DFT results

Compound; Case; Method; Remark; Result
Si(111) with chlorine termination; "reaction P(SiH3)3(g) + Cl* → P(SiH3)2* + SiH3Cl(g) (exchange with a surface group; the two bonds swap partners) at a surface Si atom, 1.15 nm² supercell"; rev-vdW-DF2//r²SCAN+rVV10; not checked against measurements; "adsorption energy prior to reaction (negative values indicate binding) -0.36 eV; ΔE from infinitely separated reactants to infinitely separated products 0.50 eV; pre-desorption reaction energy E_rxn (vs. separated reactants) 0.23 eV; E_des of the gas-phase product 0.27 eV"
α-cristobalite SiO2(101) with 4.9 single silanols per nm²; "reaction O-MoCl4* + N2H4 → O-MoCl3(NHNH2)* + HCl (co-reactant's ligand exchange; following O-H* + MoCl5 → O-MoCl4* + HCl; the grafted Mo is bonded to one O of the surface), 1.63 nm² cell"; rev-vdW-DF2//r²SCAN+rVV10; not checked against measurements; "adsorption energy prior to reaction, negative for binding -1.66 eV; reaction energy after desorption of the gaseous product, relative to the separated reactants -0.60 eV; reaction energy at the most stable site found, from separated reactants to separated products -0.76 eV; pre-desorption reaction energy, from separated reactants to adsorbed products -0.81 eV; desorption energy of the gas-phase product 0.21 eV"